DFT results

According to PBE, Zr$_{2}$Si$_{3}$O$_{10}$ (space group C2) (remark: doubtful: it relaxed to a cell whose proportions differ from the given one's by over 8%) has a m$_{h}$* (harmonic average over directions) of 2.906 m₀.

According to PBEsol, the indium gold oxide InAu$_{7}$O$_{4}$ (space group C2/m) (remark: doubtful) has a m$_{h}$* (harmonic average over directions) of 0.934 m₀.

At the PBE level, orthorhombic MgSiN$_{2}$ (space group Pna2$_{1}$) ((010) biaxial strain, ε = +0.5%) shows a m$_{h}$* (harmonic average over directions) of 1.443 m₀, an energy difference ΔE with respect to the unstrained lattice of 0.442 meV/atom and a mean in-plane normal stress in the tension-positive convention of 1.420 GPa.

At the BLYP level, TiSiC$_{2}$ (space group R3m) shows a m$_{h}$* (harmonic average over directions) of 1.491 m₀.

At the PBEsol level, the cadmium zinc telluride Cd$_{3}$ZnTe$_{4}$ (space group Cm) shows a m$_{h}$* (harmonic average over directions) of 0.179 m₀.

According to SCAN, layered perovskite Sr$_{2}$Nb$_{2}$O$_{7}$ (space group Cmc2$_{1}$) has a m$_{h}$* (harmonic average over directions) of 1.917 m₀.

According to r²SCAN, Ga$_{2}$Al$_{2}$PAs$_{3}$ (space group Cm) (uniaxial strain ε = -1% along [100]) has a m$_{h}$* (harmonic average over directions) of 0.244 m₀, an energy difference ΔE with respect to the unstrained lattice of 0.963 meV/atom and an axial stress under uniaxial loading (tensile positive) of -1.393 GPa.

At the PBEsol level, Li2TaNbO6 (space group R3) (+2.4% uniaxial strain along [11-20], other dimensions held) shows a m$_{h}$* (harmonic average over directions) of 2.027 m₀, an energy difference ΔE with respect to the unstrained lattice of 3.499 meV/atom and an axial stress under uniaxial loading (tensile positive) of 4.910 GPa.

At the PBE+D3(BJ) level, Hf3ZrS8 (space group C2/m) (+3% biaxial strain in the (100) plane, other dimensions held) shows a m$_{h}$* (harmonic average over directions) of 0.777 m₀ and a mean in-plane normal stress in the tension-positive convention of 4.575 GPa.

According to rev-vdW-DF2, SnGe$_{3}$Se$_{4}$ (space group Cm) has a m$_{h}$* (harmonic average over directions) of 0.405 m₀ and a relative energy E$_{rel}$ (reference: Pm ordering) of -2.617 meV/atom.

At the PBE level, the yttrium gallium aluminum nitride YGaAlN$_{3}$ (space group Cm) (uniaxial strain ε = -1.5% along [100]) shows a m$_{h}$* (harmonic average over directions) of 1.214 m₀, an energy difference ΔE with respect to the unstrained lattice of 1.471 meV/atom and an axial stress under uniaxial loading (tensile positive) of -2.325 GPa.

According to r²SCAN, K2Na2H4SeS3 (space group Cm) (+6.75% shear strain between [100] and [010]) has a m$_{h}$* (harmonic average over directions) of 1.051 m₀, an energy difference ΔE with respect to the unstrained lattice of 4.355 meV/atom and a stress in shear of 0.994 GPa.

At the r²SCAN level, MgZnO2 (space group P-3m1) (+2.4% uniaxial strain along [11-20]) shows a m$_{h}$* (harmonic average over directions) of 1.288 m₀, an energy difference ΔE with respect to the unstrained lattice of 4.261 meV/atom and an axial stress under uniaxial loading (tensile positive) of 5.854 GPa.

According to PBEsol+D3(BJ), the potassium tin sulfide K$_{4}$SnS$_{4}$ (space group P-43m) (remark: doubtful) has a m$_{h}$* (harmonic average over directions) of 3.285 m₀.

At the LDA level, the yttrium gallium aluminum phosphide YGa$_{2}$AlP$_{4}$ (space group Pm) shows a m$_{h}$* (harmonic average over directions) of 0.806 m₀.

According to PBE, ZrSiO$_{4}$ (space group P4/nbm) (+1.5% shear, axes [100] and [001]) (remark: doubtful) has a m$_{h}$* (harmonic average over directions) of 1.925 m₀.

According to mBJ, InAlO3 (space group Cm) (remark: doubtful) has a m$_{h}$* (harmonic average over directions) of 4.667 m₀.

According to PBE, Cd2Mg3Se2Te3 (space group Cm) (remark: doubtful) has a m$_{h}$* (harmonic average over directions) of 0.354 m₀.

At the PBE level, Hf3ZrO8 (space group Pmm2) (remark: doubtful) shows a m$_{h}$* (harmonic average over directions) of 1.206 m₀.

According to PBE, the silver tantalum niobium oxide Ag$_{2}$TaNbO$_{6}$ (space group R3) (at a pressure of 6 GPa) has a m$_{h}$* (harmonic average over directions) of 1.861 m₀.

At the LDA level, AlBP$_{2}$ (space group Pm) (uniaxial strain ε = +1% along [001]) shows a m$_{h}$* (harmonic average over directions) of 0.357 m₀.

According to LDA, SnGeSb$_{4}$S$_{8}$ (space group R-3m) (remark: doubtful) has a m$_{h}$* (harmonic average over directions) of 0.455 m₀.

At the PBEsol level, the sodium bismuth titanium oxide NaBiTi$_{2}$O$_{6}$ (space group P4/mmm) (remark: doubtful) shows a m$_{h}$* (harmonic average over directions) of 1.454 m₀.

At the BLYP level, the magnesium cadmium zinc sulfide MgCd$_{2}$ZnS$_{4}$ (space group P3m1) (uniaxial strain ε = +1% along [1-100]) shows a m$_{h}$* (harmonic average over directions) of 0.496 m₀.